{"compound": "gaseous Ir(O)H", "system": "name: hydridooxoiridium", "method": "binary-encounter-Bethe (BEB) theory on G0W0 levels//ωB97X-D3(BJ)", "remark": "not checked against measurements", "σ_ion (total, electron impact, 70 eV) [Å²]": 8.64, "σ_ion (total, electron impact, 100 eV) [Å²]": 8.49, "σ_ion (total, electron impact, 200 eV) [Å²]": 6.93, "σ_ion (total, electron impact, 500 eV) [Å²]": 4.19, "σ_ion (total, electron impact, 1000 eV) [Å²]": 2.57}